First-principles data

Crystal; Symmetry; System; Theory; Remark; Surface energy [J/m2]
Hf7OsO16 (010) surface; P1; -; r2SCAN; may be polar; 1.43
YSbSi2As8Te6 (001) surface; P-1; -; r2SCAN; -; 0.03
CsSnCl3 (111) surface; Pnma; -; r²SCAN+rVV10; -; 0.18
MgZnO2; P4/mmm; (001) surface; r2SCAN; -; 0.97
CaPbAlNbO6; R3; (02-21) surface; r2SCAN; -; 0.99
LiIrCuZn3; P3m1; (11-20) surface; r2SCAN; -; 1.29
Mn3Co4Al (314) surface; I4/mmm; -; r2SCAN; -; 2.56
RaSiSe3 (101) surface; Pnma; -; r2SCAN; -; 0.33
Cu4O3(O2); P-4m2; (100) face; PBEsol; -; 0.70
ThRu2Be2 (101) surface; Fddd; -; r2SCAN; -; 1.64
Al39AsP40; Cm; (20-1) surface; r2SCAN; perhaps lowered by a distortion; 1.14
Th2GeC (11-23) surface; R-3m; -; r²SCAN+rVV10; -; 1.30
NaAgAu2Hf2O6 (100) surface; C2/m; -; r2SCAN; -; 0.80
Ca23PtSb8(BO3)8 (11-22) surface; P-6m2; -; r2SCAN; -; 1.12
beta-Zn3(PO4)2; P21/c; (100) surface; r2SCAN; -; 0.56
Ca2AlTaO6 (2-1-13) surface; R3; -; r2SCAN; -; 1.13
Rb2CdCl4 (100) surface; I4/mmm; -; r²SCAN+rVV10; -; 0.25
Sr4GeS2 (211) surface; I4_1/amd; -; r2SCAN; -; 0.66
AgSbO3; Pmma; (201) surface; r2SCAN; -; 1.08
Sc5Hf2B13 (21-3) surface; Pm; -; r2SCAN; -; 2.32
PbY2O2; I4/mmm; (001) surface; r2SCAN; -; 1.16
cubic SrZrO3 (100) surface; Pm-3m; -; r2SCAN; -; 1.17
BaSrF4; P4/mmm; (201) surface; r2SCAN; -; 0.47
Cr3Mo2O12 (100) surface; Pbcn; -; r2SCAN; -; 0.69
TlMgB5O10 (100) surface; P2_1/c; -; r2SCAN; -; 0.99
EuB2O4; C2/c; (010) surface; r2SCAN; -; 0.65
Pd6GaSb (001) surface; P4/mmm; -; r2SCAN; -; 1.54
Re2O7 (100) surface; P2_1/m; -; r2SCAN; perhaps lowered by a distortion; 0.07
HgBe3I6; R-3; (11-20) surface; r²SCAN+rVV10; -; 0.19
Pt3InSn5; Imm2; (101) surface; r2SCAN; -; 0.63
Cd2Ta2O7; Fd-3m; (331) surface; r2SCAN; -; 1.43
Dy2O3 (10-14) surface; R-3c; -; r2SCAN; -; 1.47